Computed values

Q: What does LDA on r2SCAN+rVV10 geometries give for wurtzite AlN with Sr replacing Al at the 180° domain wall on (11-20) (inversion boundary with armchair structure, defects carrying charge -1, one in each 107 Å² of the wall plane) (remark: not checked against measurements; uncorrected for its images' field, which can attract the wall)?
A: The magnitude of the energy change of the defect from one domain to the other is 0.000 eV.